First-principles data

HSE06 hybrid DFT gives N at the S position (N(S)) in zinc-blende ZnS (#216) (in its lowest form at each charge) (remark: not checked against measurements) an ε(0/-1) − E_VBM at ΔV/V = -1.5% (hydrostatic) of 0.281 eV, an ε(0/-1) − E_VBM at ΔV/V = +1.5% (hydrostatic) of 0.449 eV, an E_v-referenced 0/-1 charge-state transition energy at -2% biaxial strain in the (001) plane, most favourable orientation of 0.225 eV, an E_v-referenced 0/-1 charge-state transition energy at +2% biaxial strain in the (001) plane, most favourable orientation of 0.371 eV, a defect level E(0/-1) − E_v in the most stable orientation, uniaxially stressed along [110] to -1% strain of 0.308 eV and a defect level E(0/-1) − E_v in the most stable orientation, uniaxially stressed along [110] to +1% strain of 0.375 eV.
HSE06 hybrid DFT predicts that C on N's site in wurtzite AlN (P63mc) (in its lowest form at each charge) (remark: not checked against measurements) has an ε(+1/0) − E_VBM at ΔV/V = -1.5% (hydrostatic) of 0.686 eV, an ε(+1/0) − E_VBM at ΔV/V = +1.5% (hydrostatic) of 0.720 eV, a CTL (+1/0) referenced to the valence band edge, +2% in-plane biaxial strain on (001) of 0.513 eV, a defect level E(+1/0) − E_v in the most stable orientation, uniaxially stressed along [100] to -1% strain of 0.777 eV and a defect level E(+1/0) − E_v in the most stable orientation, uniaxially stressed along [100] to +1% strain of 0.698 eV.
HSE06 hybrid DFT gives a Si–H defect pair (Si(Al)–H(i)) in cubic aluminum arsenide (in its lowest form at each charge) (remark: the pair may not be bound; not checked against measurements) an ε(+2/0) − E_VBM at ΔV/V = -1.5% (hydrostatic) of 0.494 eV, an ε(+2/0) − E_VBM at ΔV/V = +1.5% (hydrostatic) of 0.563 eV, an E_v-referenced +2/0 charge-state transition energy at -2% biaxial strain in the (001) plane, most favourable orientation of 0.421 eV, an E_v-referenced +2/0 charge-state transition energy at +2% biaxial strain in the (001) plane, most favourable orientation of 0.469 eV, a defect level E(+2/0) − E_v in the most stable orientation, uniaxially stressed along [110] to -1% strain of 0.462 eV and a defect level E(+2/0) − E_v in the most stable orientation, uniaxially stressed along [110] to +1% strain of 0.522 eV.
HSE06 hybrid DFT predicts that interstitial Au in wurtzite GaN (P63mc) (in its lowest form at each charge) (remark: not checked against measurements) has an ε(+2/+1) − E_VBM at ΔV/V = -1.5% (hydrostatic) of 0.009 eV, an ε(+2/+1) − E_VBM at ΔV/V = +1.5% (hydrostatic) of 0.071 eV, a CTL (+2/+1) referenced to the valence band edge, +2% in-plane biaxial strain on (001) of 0.161 eV and a defect level E(+2/+1) − E_v in the most stable orientation, uniaxially stressed along [100] to +1% strain of 0.042 eV.
HSE06 hybrid DFT predicts that an O–O defect pair (O(i)–O(i)) in polar orthorhombic hafnia (#29) (in its lowest form at each charge) (remark: not checked against measurements) has an ε(0/-2) − E_VBM at ΔV/V = -1.5% (hydrostatic) of 2.296 eV, an ε(0/-2) − E_VBM at ΔV/V = +1.5% (hydrostatic) of 2.273 eV, a CTL (0/-2) referenced to the valence band edge, -2% in-plane biaxial strain on (001) of 2.186 eV, a CTL (0/-2) referenced to the valence band edge, +2% in-plane biaxial strain on (001) of 2.311 eV, an ε(0/-2) − E_VBM under [100] uniaxial stress at -1% strain of 2.237 eV and an ε(0/-2) − E_VBM under [100] uniaxial stress at +1% strain of 2.325 eV.
HSE06 hybrid DFT predicts that an Al–N defect pair (Al(Si)–N(Si)) in diamond cubic silicon (#227) (in its lowest form at each charge) (remark: a charge isn't stable at this strain) has an ε(0/-1) − E_VBM at ΔV/V = -1.5% (hydrostatic) of 1.161 eV and an E_v-referenced 0/-1 charge-state transition energy at -2% biaxial strain in the (001) plane, most favourable orientation of 1.020 eV.
HSE06 hybrid DFT predicts that B on C's site next to interstitial F in 4H-SiC (P63mc) (in its lowest form at each charge) (remark: not checked against measurements) has an ε(+1/0) − E_VBM at ΔV/V = -1.5% (hydrostatic) of 0.600 eV, an ε(+1/0) − E_VBM at ΔV/V = +1.5% (hydrostatic) of 0.567 eV, a CTL (+1/0) referenced to the valence band edge, -2% in-plane biaxial strain on (001) of 0.521 eV, a defect level E(+1/0) − E_v in the most stable orientation, uniaxially stressed along [100] to -1% strain of 0.540 eV and a defect level E(+1/0) − E_v in the most stable orientation, uniaxially stressed along [100] to +1% strain of 0.574 eV.
HSE06 hybrid DFT predicts that interstitial H (H(i)) in beta-silicon nitride (in its lowest form at each charge) (remark: not checked against measurements) has an ε(+1/-1) − E_VBM at ΔV/V = -1.5% (hydrostatic) of 3.356 eV, an ε(+1/-1) − E_VBM at ΔV/V = +1.5% (hydrostatic) of 3.304 eV, a CTL (+1/-1) referenced to the valence band edge, -2% in-plane biaxial strain on (001) of 3.402 eV, a CTL (+1/-1) referenced to the valence band edge, +2% in-plane biaxial strain on (001) of 3.245 eV, a defect level E(+1/-1) − E_v in the most stable orientation, uniaxially stressed along [100] to -1% strain of 3.325 eV and a defect level E(+1/-1) − E_v in the most stable orientation, uniaxially stressed along [100] to +1% strain of 3.289 eV.
HSE06 hybrid DFT predicts that a vacancy of O next to interstitial H in alpha-quartz GeO2 (P3121) (in its lowest form at each charge) (remark: not checked against measurements) has an ε(+1/-1) − E_VBM at ΔV/V = -1.5% (hydrostatic) of 4.696 eV, an ε(+1/-1) − E_VBM at ΔV/V = +1.5% (hydrostatic) of 4.698 eV, a CTL (+1/-1) referenced to the valence band edge, -2% in-plane biaxial strain on (001) of 4.707 eV, a CTL (+1/-1) referenced to the valence band edge, +2% in-plane biaxial strain on (001) of 4.674 eV, a defect level E(+1/-1) − E_v in the most stable orientation, uniaxially stressed along [100] to -1% strain of 4.706 eV and a defect level E(+1/-1) − E_v in the most stable orientation, uniaxially stressed along [100] to +1% strain of 4.691 eV.
HSE06 hybrid DFT predicts that As on Ga's site in CuAu-I ordered InGaAs2 (P-4m2) (an ordered alloy, in its lowest form at each charge) (remark: not checked against measurements) has an ε(+1/0) − E_VBM at ΔV/V = -1.5% (hydrostatic) of 0.570 eV, a CTL (+1/0) referenced to the valence band edge, -2% in-plane biaxial strain on (001) of 0.524 eV, a charge-state transition level (+1/0) referenced to the VBM under uniaxial stress along [100] of the tetragonal cell giving -1% strain of 0.501 eV and a charge-state transition level (+1/0) referenced to the VBM under uniaxial stress along [100] of the tetragonal cell giving +1% strain of 0.513 eV.
HSE06 hybrid DFT predicts that Y at the Hf position (Y(Hf)) in HfSiO4 (hafnium orthosilicate) (#141) (in its lowest form at each charge) (remark: the supercell may bias an open shell's anisotropy; not checked against measurements) has an ε(0/-1) − E_VBM at ΔV/V = -1.5% (hydrostatic) of 0.293 eV, an ε(0/-1) − E_VBM at ΔV/V = +1.5% (hydrostatic) of 0.328 eV, a CTL (0/-1) referenced to the valence band edge, -2% in-plane biaxial strain on (001) of 0.350 eV, a CTL (0/-1) referenced to the valence band edge, +2% in-plane biaxial strain on (001) of 0.271 eV, a defect level E(0/-1) − E_v in the most stable orientation, uniaxially stressed along [100] to -1% strain of 0.323 eV and a defect level E(0/-1) − E_v in the most stable orientation, uniaxially stressed along [100] to +1% strain of 0.306 eV.
HSE06 hybrid DFT predicts that C on O's site next to a vacancy of O in alpha-Al2O3 (R-3c) (in its lowest form at each charge) (remark: the supercell may bias an open shell's anisotropy; its two charges lie on unlike sites or axes; not checked against measurements) has an ε(+1/0) − E_VBM at ΔV/V = -1.5% (hydrostatic) of 4.009 eV, an ε(+1/0) − E_VBM at ΔV/V = +1.5% (hydrostatic) of 3.990 eV, a CTL (+1/0) referenced to the valence band edge, -2% in-plane biaxial strain on (001) of 3.659 eV, a CTL (+1/0) referenced to the valence band edge, +2% in-plane biaxial strain on (001) of 4.059 eV, a defect level E(+1/0) − E_v in the most stable orientation, uniaxially stressed along [100] to -1% strain of 3.897 eV and a defect level E(+1/0) − E_v in the most stable orientation, uniaxially stressed along [100] to +1% strain of 3.961 eV.
HSE06 hybrid DFT predicts that S at the O position (S(O)) in rock-salt magnesia (in its lowest form at each charge) (remark: the supercell may bias an open shell's anisotropy; not checked against measurements) has an ε(+1/0) − E_VBM at ΔV/V = -1.5% (hydrostatic) of 0.620 eV, an ε(+1/0) − E_VBM at ΔV/V = +1.5% (hydrostatic) of 0.598 eV, an E_v-referenced +1/0 charge-state transition energy at -2% biaxial strain in the (001) plane, most favourable orientation of 0.583 eV, a defect level E(+1/0) − E_v in the most stable orientation, uniaxially stressed along [110] to -1% strain of 0.634 eV and a defect level E(+1/0) − E_v in the most stable orientation, uniaxially stressed along [110] to +1% strain of 0.606 eV.
HSE06 hybrid DFT predicts that the In vacancy (V(In)) in InGaZnO4 (IGZO) (#10) (with its cations ordered, in its lowest form at each charge) (remark: a doubtful state; the supercell may bias an open shell's anisotropy; not checked against measurements) has an ε(0/-2) − E_VBM at ΔV/V = -1.5% (hydrostatic) of 1.381 eV, an ε(0/-2) − E_VBM at ΔV/V = +1.5% (hydrostatic) of 1.474 eV, a CTL (0/-2) referenced to the valence band edge, +2% in-plane biaxial strain on (001) of 1.334 eV, an ε(0/-2) − E_VBM under [100] uniaxial stress at -1% strain of 1.432 eV and an ε(0/-2) − E_VBM under [100] uniaxial stress at +1% strain of 1.414 eV.
HSE06 hybrid DFT gives Pb on Si's site in alpha-quartz SiO2 (P3221) (in its lowest form at each charge) (remark: a doubtful state; the supercell may bias an open shell's anisotropy; not checked against measurements) an ε(-1/-2) − E_VBM at ΔV/V = -1.5% (hydrostatic) of 4.947 eV, an ε(-1/-2) − E_VBM at ΔV/V = +1.5% (hydrostatic) of 4.932 eV, a defect level E(-1/-2) − E_v in the most stable orientation, uniaxially stressed along [100] to -1% strain of 4.966 eV and a defect level E(-1/-2) − E_v in the most stable orientation, uniaxially stressed along [100] to +1% strain of 4.895 eV.
HSE06 hybrid DFT gives an Al–O defect pair (Al(C)–O(C)) in diamond (carbon) (in its lowest form at each charge) an ε(+1/0) − E_VBM at ΔV/V = -1.5% (hydrostatic) of 1.103 eV, an ε(+1/0) − E_VBM at ΔV/V = +1.5% (hydrostatic) of 1.009 eV, an E_v-referenced +1/0 charge-state transition energy at -2% biaxial strain in the (001) plane, most favourable orientation of 0.754 eV, an E_v-referenced +1/0 charge-state transition energy at +2% biaxial strain in the (001) plane, most favourable orientation of 0.578 eV, a defect level E(+1/0) − E_v in the most stable orientation, uniaxially stressed along [110] to -1% strain of 0.994 eV and a defect level E(+1/0) − E_v in the most stable orientation, uniaxially stressed along [110] to +1% strain of 0.877 eV.
HSE06 hybrid DFT predicts that Co at the Ti position (Co(Ti)) in anatase (titania) (in its lowest form at each charge) (remark: the supercell may bias an open shell's anisotropy; not checked against measurements) has an ε(-1/-2) − E_VBM at ΔV/V = -1.5% (hydrostatic) of 2.443 eV, a CTL (-1/-2) referenced to the valence band edge, -2% in-plane biaxial strain on (001) of 2.611 eV and a defect level E(-1/-2) − E_v in the most stable orientation, uniaxially stressed along [100] to -1% strain of 2.443 eV.
HSE06 hybrid DFT predicts that N at the O position (N(O)) in HfZrO4 (HZO) (#7) (an ordered alloy, in its lowest form at each charge) (remark: the supercell may bias an open shell's anisotropy; not checked against measurements) has an ε(+2/+1) − E_VBM at ΔV/V = -1.5% (hydrostatic) of 1.737 eV, an ε(+2/+1) − E_VBM at ΔV/V = +1.5% (hydrostatic) of 1.798 eV, a CTL (+2/+1) referenced to the valence band edge, -2% in-plane biaxial strain on (001) of 1.685 eV, a CTL (+2/+1) referenced to the valence band edge, +2% in-plane biaxial strain on (001) of 1.844 eV, an ε(+2/+1) − E_VBM under [100] uniaxial stress at -1% strain of 1.721 eV and an ε(+2/+1) − E_VBM under [100] uniaxial stress at +1% strain of 1.807 eV.
HSE06 hybrid DFT gives Ge at the Y position (Ge(Y)) in cubic yttria (in its lowest form at each charge) (remark: its two charges lie on unlike sites or axes; not checked against measurements) an ε(+1/-1) − E_VBM at ΔV/V = -1.5% (hydrostatic) of 3.811 eV, an ε(+1/-1) − E_VBM at ΔV/V = +1.5% (hydrostatic) of 3.591 eV, an E_v-referenced +1/-1 charge-state transition energy at -2% biaxial strain in the (001) plane, most favourable orientation of 3.810 eV, an E_v-referenced +1/-1 charge-state transition energy at +2% biaxial strain in the (001) plane, most favourable orientation of 3.507 eV, a defect level E(+1/-1) − E_v in the most stable orientation, uniaxially stressed along [110] to -1% strain of 3.716 eV and a defect level E(+1/-1) − E_v in the most stable orientation, uniaxially stressed along [110] to +1% strain of 3.674 eV.
HSE06 hybrid DFT gives a vacancy–H defect pair (V(Sc)–H(i)) in cubic scandia (in its lowest form at each charge) (remark: the pair may not be bound; its two charges lie on unlike sites or axes; not checked against measurements) an ε(-2/-4) − E_VBM at ΔV/V = -1.5% (hydrostatic) of 5.294 eV, an ε(-2/-4) − E_VBM at ΔV/V = +1.5% (hydrostatic) of 5.104 eV, an E_v-referenced -2/-4 charge-state transition energy at -2% biaxial strain in the (001) plane, most favourable orientation of 5.311 eV, an E_v-referenced -2/-4 charge-state transition energy at +2% biaxial strain in the (001) plane, most favourable orientation of 5.002 eV, a defect level E(-2/-4) − E_v in the most stable orientation, uniaxially stressed along [110] to -1% strain of 5.218 eV and a defect level E(-2/-4) − E_v in the most stable orientation, uniaxially stressed along [110] to +1% strain of 5.149 eV.
HSE06 hybrid DFT gives Co at the Si position (Co(Si)) in zinc-blende GeSi (an ordered alloy, in its lowest form at each charge) (remark: not checked against measurements) an ε(0/-1) − E_VBM at ΔV/V = -1.5% (hydrostatic) of 0.338 eV, an ε(0/-1) − E_VBM at ΔV/V = +1.5% (hydrostatic) of 0.320 eV, an E_v-referenced 0/-1 charge-state transition energy at -2% biaxial strain in the (001) plane, most favourable orientation of 0.347 eV, an E_v-referenced 0/-1 charge-state transition energy at +2% biaxial strain in the (001) plane, most favourable orientation of 0.095 eV and a defect level E(0/-1) − E_v in the most stable orientation, uniaxially stressed along [110] to -1% strain of 0.238 eV.
HSE06 hybrid DFT gives Mn on Ga's site in beta-Ga2O3 (C2/m) (in its lowest form at each charge) (remark: the supercell may bias an open shell's anisotropy; not checked against measurements) an ε(+1/0) − E_VBM at ΔV/V = -1.5% (hydrostatic) of 2.179 eV, an ε(+1/0) − E_VBM at ΔV/V = +1.5% (hydrostatic) of 2.038 eV, a CTL (+1/0) referenced to the valence band edge, -2% in-plane biaxial strain on (001) of 2.263 eV, a CTL (+1/0) referenced to the valence band edge, +2% in-plane biaxial strain on (001) of 1.861 eV, an ε(+1/0) − E_VBM under [100] uniaxial stress at -1% strain of 2.109 eV and an ε(+1/0) − E_VBM under [100] uniaxial stress at +1% strain of 2.101 eV.
HSE06 hybrid DFT predicts that interstitial H (H(i)) in BN (boron nitride) (#216) (in its lowest form at each charge) (remark: a charge isn't stable at this strain; not checked against measurements) has an ε(0/-1) − E_VBM at ΔV/V = -1.5% (hydrostatic) of 3.935 eV and an E_v-referenced 0/-1 charge-state transition energy at -2% biaxial strain in the (001) plane, most favourable orientation of 3.815 eV.
HSE06 hybrid DFT predicts that interstitial N (N(i)) in cubic indium(III) oxide (in its lowest form at each charge) (remark: the supercell may bias an open shell's anisotropy; not checked against measurements) has an ε(+2/+1) − E_VBM at ΔV/V = -1.5% (hydrostatic) of 2.077 eV, an ε(+2/+1) − E_VBM at ΔV/V = +1.5% (hydrostatic) of 2.142 eV, an E_v-referenced +2/+1 charge-state transition energy at -2% biaxial strain in the (001) plane, most favourable orientation of 2.175 eV, an E_v-referenced +2/+1 charge-state transition energy at +2% biaxial strain in the (001) plane, most favourable orientation of 2.272 eV, a defect level E(+2/+1) − E_v in the most stable orientation, uniaxially stressed along [110] to -1% strain of 2.118 eV and a defect level E(+2/+1) − E_v in the most stable orientation, uniaxially stressed along [110] to +1% strain of 2.106 eV.